With rev-vdW-DF2, we obtain for the band of the antisymmetric Si-C stretch of CH3 bonded to Si (one mode per cell) at the reacting site after the step SiMe3* → SiMe2* + Me* (earlier: SiMe3(NMe2) dissociates at its bond to NMe2) on bare aluminum (111) substrate (supercell cross-section 1.1 nm²) (remark: such values missed their lab check in r2SCAN+rVV10; the product may have lower forms) a harmonic frequency ω of 619 cm-1.
With PW6B95-D3(BJ)//ωB97X-D3(BJ), we obtain for the gas-phase conversion of BBrF2 to BF3 via protonolysis by HF with release of HBr (remark: the same calculation in ωB97M-V missed its lab check on activation energies) an activation enthalpy at 298 K relative to the separated reactants on the singlet surface of 34.5 kJ mol⁻¹.
With ωB97X-D3(BJ), we obtain for gaseous GaCl2(hfac)⁻ (doublet, anion of: dichloro(hexafluoroacetylacetonato)gallium) a ZPE correction of 1.862 eV.
Calculations on scandium and vanadium co-doped Hf0.5Zr0.5O2, monoclinic P21/c polymorph, 9.38% and 9.38% of cation sites respectively (zero stress, one Hf13Zr13Sc3V3O64 special quasirandom structure (SQS)) with r2SCAN+rVV10 yield a density of 7.286 g cm⁻³ and an effective polar phonon frequency of 325 cm-1.
Calculations on an O atom (of a hydroxyl; neighbours Ga at 1.95 Å (which has 4 O), In at 2.20 Å (5 O), In at 2.35 Å (6 O); H at 0.990 Å; 0.99 Å from the defect) at interstitial H (charge +1; as a hydroxyl; nearest metals Ga at 2.4 Å, In at 2.5 Å, In at 2.8 Å, In at 2.9 Å and In at 3.0 Å) in a-In–Ga–Zn–O with cation ratio In:Ga:Zn = 3:2:1 (broadening of 1 eV, energy axis shifted so the ZnO peak matches experiment) with r2SCAN with half a core hole (remark: such values missed their lab check; a learned potential made the glass) yield an onset energy of the oxygen K-edge NEXAFS spectrum at the 0.25 Mb level of 533.86 eV, an O K-edge XAS centroid (528–548 eV) of 540.31 eV and an E_peak of the O K-edge absorption (single peak) of 539.9 eV.
With r2SCAN+rVV10, we obtain for SiH2(NHtBu)2 adsorbed on bare β-Si3N4(0001) (0.67 intact molecules per nm²) (remark: partly dissociated, with a bond stretched by over 18%; the surface is metastable, as it has a lower form; at best metastable, as a reacted form is lower in r2SCAN+rVV10) a shortest bond from adsorbate N to surface Si of 1.74 Å, a shortest bond from adsorbate Si to surface N of 1.75 Å, a shortest N-H···N hydrogen bond length, from the adsorbate's H to the acceptor of 1.81 Å, a largest Si-N bond length change upon adsorption of 0.446 Å, a largest C-N bond length change upon adsorption of 0.092 Å and a largest N-H bond length change upon adsorption of 0.029 Å.
Calculations on the Si-N cleavage reaction in silicon nitride wet etching by aqueous HF2⁻ (model cluster Si(OH)3-NH2) (microsolvated by 6 extra waters, 1 mol/L etchant, associative route) with B3LYP-D4/C-PCM (remark: this method missed its lab check; ωB97M-V's Si-N barriers are far below those from measured etch rates) yield a free energy difference at 25 °C between the two points that fix the ωB97M-V barrier (upper minus lower) of 13.2 kJ mol⁻¹.
Calculations on Fd-3m diamond containing 1.4×10²¹ cm⁻³ of substitutional Sn (0.781% of all C sites) (non-SOC calculation, ordered array of neutral impurities, host at its undoped r2SCAN lattice constants) with HSE06 on r2SCAN geometries (remark: not checked against measurements) yield a doping-induced shift of the lowest level of the split conduction band edge of -0.035 eV, a CB-edge spectral weight in the lowest split level of 52 %, a doping-induced shift of the second-lowest level of the split conduction band edge of 0.006 eV and a spectral weight of the second-lowest CBM-derived level of 43 %.
Calculations on B on Si's site next to a vacancy of Si in zinc-blende SiGe (space group F-43m) (an ordered alloy, net spin 1 μB at charge 0 and 2 μB at charge -1) with DD-r2SCAN (remark: the spin is unsure; such values missed their lab check) yield a Franck–Condon energy EFC in final charge state 0, from the ground-state geometry of initial charge state -1 of 0.08 eV, a Huang–Rhys S of the final charge state 0 after a vertical transition at the geometry of charge state -1 of 8.1, a 1D effective phonon energy ħΩ, charge 0, 0/-1 CCD of 10 meV, a Franck–Condon energy EFC in final charge state -1, from the ground-state geometry of initial charge state 0 of 0.11 eV, a Huang–Rhys S of the final charge state -1 after a vertical transition at the geometry of charge state 0 of 9.9 and a 1D effective phonon energy ħΩ, charge -1, 0/-1 CCD of 12 meV.
With ωB97M-V/SMD//B3LYP-D4, we obtain for the attack of aqueous F⁻, accompanied by NH4⁺, on SiGe (modeled by the GeH(OH)2-SiH3 cluster) with rupture of the Ge–Si bond (3 extra explicit H2O, [preassociated etchant] = 1 M, associative mechanism) (remark: this method missed its lab check) a reactant-complex free energy at 25 °C, referenced to the free reactants of 18.2 kJ mol⁻¹, a Gibbs energy of activation Δ‡G for TS1 measured from the isolated reactants (formation of the Ge-F bond, 25 °C) of 41.4 kJ mol⁻¹, a free-energy difference at 25 °C (first intermediate, an adduct, minus separated reactants) of 27.9 kJ mol⁻¹, a ΔG(isolated reactants → transition state 2) for cleavage of the Ge–Si bond at 25 °C of 137.4 kJ mol⁻¹, a ΔG(separated reactants → Int2) at 25 °C, with the bond cleaved and a new substituent on the central atom of 123.4 kJ mol⁻¹ and a Gibbs energy ΔG of transition state 3 (hydrogen transfer step) with respect to infinitely separated reactants at 25 °C of 129.4 kJ mol⁻¹.
Calculations on the elementary step Si3H8* → SiH3SiH2* + SiH3* on the Si-terminated C54-TiSi2(111) slab bearing 4.4 CH3CH(CH3)O species per nm² (cell cross-section 1.36 nm^2) with rev-vdW-DF2 (remark: this method missed its lab check on clean surfaces' barriers; the surface itself rearranges; the layer rearranges into a lower form than its reference; an adsorbed state may be short-lived; it may split as it lands; the layer has a lower arrangement that the search missed; the saddle has no imaginary mode on a rigid slab; counts from the reactant's rearranged layer; the top may be too high, as its layer is in a higher form than the reactant's; the search may have missed a lower arrangement of the layer) yield an ETS − EIS, with the adsorbed reactant as initial state of 2.45 eV.
With harmonic transition-state theory on r2SCAN+rVV10//rev-vdW-DF2, we obtain for the dissociation of Si(CH3)3(OC(CH3)(CHC(CH3)(O)))* into acac* and Si(CH3)3* on the Ni(111) surface (acac: acetylacetonate) (remark: the same calculation in rev-vdW-DF2 missed its lab check on barriers) a 200 °C forward rate constant, log10(k/s⁻¹) of 0.1, a 300 °C forward rate constant, log10(k/s⁻¹) of 2.2, a 400 °C forward rate constant, log10(k/s⁻¹) of 3.7, a log10 kb (s⁻¹ per site, unit coverages) at 300 °C of 2.7 and a log10 of the reactive sticking probability at 300 °C of 0.0.